Simulation summary

Formula	Space group	Case	Theory	Remark	Result
SiO2 glass	-	reaction Si-O + HCl → Si-Cl + H-O of one molecule with one Si-O bond, for cleavage of one 1.62 Å bond selected for a low transition-state energy, where the attacked Si has 4 O neighbors and the departing O has 2 Si neighbors, with an Si–O–Si angle of 128°	r²SCAN+rVV10	a learned potential made the glass	theoretical zone-centre energy gap of the cell prior to the molecule's arrival 6.27 eV; theoretical zone-centre energy gap of the cell before the neighbouring molecule reacts 6.01 eV; theoretical Γ–Γ gap of the periodic cell in the product configuration 5.54 eV
indium gallium zinc oxide	R3m	vanadium replacing gallium, ordered model, q = +2, n_def = 1×10²⁰ cm⁻³, without phonon-carrier scattering	PBEsol (partly with r²SCAN force constants) + T-matrix and Boltzmann transport	the same calculation in r2SCAN missed its lab check on dopants that give free carriers; the defect's scattering is probably a little low; the real, disordered material conducts heat much less well	in-plane (⊥ c) lattice thermal conductivity at 300 K 23.0 W/m·K; lattice thermal conductivity along the c axis at 300 K 17.6 W/m·K